Y2IrAl3 (#194), Ca(Y), 1 in 12 / DFT-PBEsol / N(E) within ~0.4 eV of EF: 0.536 states/eV per atom
CrIr2 (#189) / hybrid DFT (HSE06) / N(E) within ~0.4 eV of EF: 0.698 states/eV per atom
HfFeCoGa (F-43m), Sn substituting for Ga, 1 in 8 / SCAN+rVV10 / N(E) within ~0.4 eV of EF: 0.578 states/eV per atom
Co2PdNiTe6 (#146), Vac(Te)^{0} (site 2 of 2), 30-atom cell / hybrid DFT (HSE06) / N(E) within ~0.4 eV of EF: 0.442 states/eV per atom